AlCdPt2 in P4/mmm by r2SCAN → ρ_ph(300 K) in the ab plane 5.997 micro-ohm cm, c-axis electron-phonon resistivity at 300 K 4.607 micro-ohm cm, λ_e-ph 0.235, electron mean free path (EMFP) at 300 K 28.92 nm
AuAgS in P2_1/m, ε_biax = +2% in the (100) plane by r²SCANh → calculated E_g 0.81 eV
MgCs2IBr3 in Immm by HISS (remark: doubtful: it includes the strain energy of another functional's geometry) → ΔH_mix relative to Cs2MgBr4 (I4/mmm) and Cs2MgI4 (I4/mmm) 28.49 meV/atom
TlSbF4 in C2, +1% biaxial strain in the (001) plane by HISS → calculated smallest direct gap 5.874 eV
HgKCsO2 in I4mm by SevenNet-l3i5+D3(BJ) (machine-learned potential) → lowest zone-center optical phonon frequency (negative if imaginary) 44.03 cm⁻¹
ordered Ta0.2Nb0.8N in P-6m2 by HSE06 (remark: without LO-TO splitting) → highest-frequency Γ mode without LO–TO splitting 653 cm⁻¹
Al5GaPAs5 in P3m1 by r2SCAN → total (electronic + ionic) dielectric constant 10.5
PtLa2Ba in R3m, constrained to the BaLa2Co lattice by HSE06 → calculated E_g 0.00 eV
Ca3SeC3 in P-6m2, -2.25% uniaxial strain along [0001] by B3LYP → cell volume per atom 19.2 Å3/atom
Ni2CuMo in I4/mmm, constrained to the MoPtNi2 lattice by HISS → calculated E_g 0.00 eV
BaZrF6 in Cmme, +3% biaxial strain in the (001) plane by LDA (remark: doubtful: it relaxed to a cell whose proportions differ from the given one's by over 8%) → lowest zone-center optical phonon frequency (negative if imaginary) -39.37 cm⁻¹
TaZrSi in I4/mmm by optB88-vdW → cell volume per atom 18.3 Å3/atom